Calculated properties

Sc2Au2Zn (P4/mbm) was studied in r2SCAN, where its density of states at the Fermi level equals 0.80 per eV per atom. Y2Ti2Ge2C (I4/mmm) was studied in r2SCAN, where its Y-4d N(EF) per eV per Y atom equals 0.35, its Ti-3d N(EF) per eV per Ti atom equals 0.76, its Ge-4s N(EF) per eV per Ge atom equals 0.005, its Ge-4p N(EF) per eV per Ge atom equals 0.068 and its C-2p N(EF) per eV per C atom equals 0.064. Within r2SCAN, BaZnV2O7 (P21/c) is found to have an effective hole mass along a direction 2° from the a axis of 2.1 mₑ, an effective mass of holes at 2° to the ab-plane normal of 20 mₑ and a b-axis hole effective mass of 24 mₑ. Sc2RuSnC (P4/mmm) was studied in r2SCAN, where its Sc-3d N(EF) per eV per Sc atom equals 0.50, its Ru-4d N(EF) per eV per Ru atom equals 0.89, its Sn-5s N(EF) per eV per Sn atom equals 0.046, its Sn-5p N(EF) per eV per Sn atom equals 0.27 and its C-2p N(EF) per eV per C atom equals 0.23. BiInS2 (R-3m) was studied in r2SCAN+rVV10, where its Bi-6s N(EF) per eV per Bi atom equals 0.002, its Bi-6p N(EF) per eV per Bi atom equals 0.010, its In-5s N(EF) per eV per In atom equals 0.009, its In-5p N(EF) per eV per In atom equals 0.006 and its S-3p N(EF) per eV per S atom equals 0.006. Cs3AtO4 (Imm2) was studied in r2SCAN+rVV10, where its average atomic basin volume of cesium from Bader analysis equals 35.4 Å^3, its average atomic basin volume of astatine from Bader analysis equals 23.1 Å^3 and its average atomic basin volume of oxygen from Bader analysis equals 18.1 Å^3. Within r2SCAN, YCo2Al8 (Pbam) is found to have a ρλ along the worst axis of 56.8 ×10⁻¹⁶ Ω m². MgPa4O10 (I4/m) was studied in r2SCAN, where its intraband plasma frequency equals 1.17 eV, its root-mean-square Fermi velocity equals 1.30 ×10⁵ m/s, its ρ·λ equals 50.0 ×10⁻¹⁶ Ω m², its lowest Drude plasma frequency equals 0.99 eV, its highest plasma frequency ωp in any direction equals 1.25 eV and its ρλ product along the best axis equals 43.5 ×10⁻¹⁶ Ω m². Ba3In2MoO9 (P-3m1) was studied in r2SCAN, where its electron mass m* in the basal (ab) plane equals 1.8 mₑ. Y2ZnO4 (Fd-3m) was studied in r2SCAN, where its average atomic basin volume of yttrium from Bader analysis equals 12.1 Å^3, its average atomic basin volume of zinc from Bader analysis equals 12.6 Å^3 and its average atomic basin volume of oxygen from Bader analysis equals 15.6 Å^3. Rb5KO3 (P2/m) was studied in r2SCAN+SOC, where its VB spin splitting equals 0.00 meV, its k-linear spin-splitting coefficient of the valence band equals 0.00 eV Å, its conduction-band spin splitting Δc equals 0.00 meV and its SOC-induced spin-splitting parameter α (conduction band) equals 0.00 eV Å. Ca3YIn2 (Pmc21) was studied in r2SCAN, where its nearest-neighbour bond length d(Ca–In) equals 3.13 Å and its nearest-neighbour bond length d(Y–In) equals 3.26 Å.